DFT results

Co2Ge2Ni (space group P-6m2), Au-for-Ni substitution (Au_Ni), 1 in every 6 substituted; r²SCAN (remark: not the ground state); substitutional energy 2.20 eV
chalcopyrite copper gallium telluride (space group I-42d), Ge-for-Cu substitution (Ge_Cu), 1 in every 16 substituted; r²SCAN (remark: doubtful); substitutional energy 2.36 eV
B20 GeRu, In-for-Ru substitution (In_Ru), 1 in every 16 substituted; r²SCAN; substitutional energy 1.96 eV
AsIrTe (space group P213), O-for-As substitution (O_As), 1 in every 8 substituted; r²SCAN; substitutional energy 1.66 eV
Gd3MgO (space group R-3m), Ca-for-Mg substitution (Ca_Mg), 1 in every 6 substituted; MACE-MPA-0 (machine-learned potential); substitutional energy 0.88 eV
ordered PtSe1.2Te0.8 (space group P-3m1), Ga-for-Pt substitution (Ga_Pt) (next to 3 Se and 3 Te), 1 in every 20 substituted; r²SCAN+D3(BJ); substitutional energy -0.07 eV
CsCuK4O2Se (space group P4/mmm), As-for-O substitution (As_O), 1 in every 8 substituted; SCAN+rVV10 (remark: doubtful: it includes the strain energy of another functional's geometry); substitutional energy 4.38 eV
ordered SnS1.5Se0.5, I-for-Se substitution (I_Se) in a sheet, 1 in every 6 substituted; PET-OMat-S (machine-learned potential); substitutional energy 0.03 eV
C2HfN3Ti4 (space group R3m), S-for-C substitution (S_C) (next to 6 Ti), 1 in every 8 substituted; HSE; substitutional energy 0.67 eV
Zn3S2Se (space group P3m1), Bi substituting for Se, 1 in 4; PET-OMat-S (machine-learned potential); substitutional energy 2.98 eV
silicon dioxide (SiO2) (space group C2/m), H-for-O substitution (H_O) (site 4 of 8), 1 in every 24 substituted; HSE; substitutional energy 6.99 eV
chalcopyrite magnesium silicon phosphide, Ir-for-Si substitution (Ir_Si), 1 in every 10 substituted; PET-OMat-S (machine-learned potential); substitutional energy 1.58 eV
Al3NiRhRu (space group P4mm), Cd-for-Al substitution (Cd_Al) (next to 6 Al, 4 Ni and 4 Ru), 1 in every 12 substituted; vdW-DF3-opt2 (remark: doubtful: it includes the strain energy of another functional's geometry); substitutional energy 2.26 eV
BeHgS2 (space group R3m), Sb-for-Hg substitution (Sb_Hg), 1 in every 13 substituted; PET-OMAD-S+D3(BJ) (machine-learned potential); substitutional energy 0.19 eV
zinc molybdate (ZnMoO4) (space group P2/c), Se-for-Mo substitution (Se_Mo), 1 in every 4 substituted; r²SCAN; substitutional energy 6.73 eV
Al5LaNi2 (space group Immm), Cu-for-Ni substitution (Cu_Ni), 1 in every 8 substituted; r²SCAN+rVV10 (remark: doubtful: it includes the strain energy of another functional's geometry); substitutional energy 0.80 eV
Au6MgZr (space group C2/m), Hf-for-Zr substitution (Hf_Zr), 1 in every 4 substituted; r²SCAN+SOC (remark: doubtful: it includes the strain energy of another functional's geometry); substitutional energy 0.14 eV
AcO3Sc (space group Imma), Zr-for-Ac substitution (Zr_Ac), 1 in every 8 substituted; LDA (remark: doubtful: it includes the strain energy of another functional's geometry); substitutional energy 3.42 eV
As3BGaIn (space group Imm2), Al-for-In substitution (Al_In), 1 in every 5 substituted; r²SCAN; substitutional energy -0.78 eV
Ta3Ti2VC6 (space group P-1), Mo substituting for Ta (site 2 of 2), 1 in 6; r²SCAN; substitutional energy 1.49 eV
GaPt6Y (space group P4/mmm), Cu-for-Pt substitution (Cu_Pt) (next to 2 Ga, 8 Pt and 2 Y), 1 in every 24 substituted; PET-OMat-S (machine-learned potential); substitutional energy 0.30 eV
Ga5AlAs4Sb2 (space group P3m1), Si substituting for Sb (next to 4 Ga), 1 in 8; r²SCAN; substitutional energy 0.41 eV
AgMg4Pt2 (space group R-3m), Ni-for-Ag substitution (Ni_Ag), 1 in every 4 substituted; r²SCAN+rVV10; substitutional energy 0.45 eV
As2CuY (space group C2/m), Al-for-As substitution (Al_As) (4-fold site), 1 in every 16 substituted; r²SCAN+rVV10 (remark: doubtful: the cells may differ in a second way, such as a distortion that only some of them made, so their differences needn't come from the stated change); substitutional energy 2.29 eV